MnPt2Ga (space group P4/mmm) | HSE (remark: not the ground state) | DOS within ~0.2 eV of EF 0.220 states/eV per atom | spin polarisation near the Fermi level -3.27 % | maximum spin magnetic moment on a single atom 4.385 μB
SrIrZn2 (space group #160), -1.5% biaxial strain parallel to (0001) | SG4 | DOS within ~0.2 eV of EF 0.462 states/eV per atom | mean carrier speed at the Fermi energy 4.168 10⁵ m/s | strain energy 7.632 meV atom⁻¹ | mean in-plane stress σ∥ (positive = tensile) -3.553 GPa
cubic Laves phase YbCo2, +3% biaxial strain parallel to (001) | LDA (remark: 4f moments left out) | DOS within ~0.2 eV of EF 1.380 states/eV per atom | spin polarisation near the Fermi level -59.35 % | maximum spin magnetic moment on a single atom 0.751 μB
PtNi3Al4 (space group #65) | LDA | DOS within ~0.2 eV of EF 0.366 states/eV per atom
B2 iron monosilicide, under 3 GPa pressure | MS2 | DOS within ~0.2 eV of EF 0.065 states/eV per atom
TiZrVSe6 (space group #146), lattice parameters set to TiZrSnSe6 values | rVV10 | DOS within ~0.2 eV of EF 0.663 states/eV per atom | spin polarisation near the Fermi level 82.64 % | maximum spin magnetic moment on a single atom 1.392 μB
Au5Ag (space group #65), +0.5% uniaxial deformation along [010] | HSE | DOS within ~0.2 eV of EF 0.224 states/eV per atom
AgCu2Bi (space group Pmmn), on the lattice of InCu2Bi | GGA-PBEsol | DOS within ~0.2 eV of EF 0.443 states/eV per atom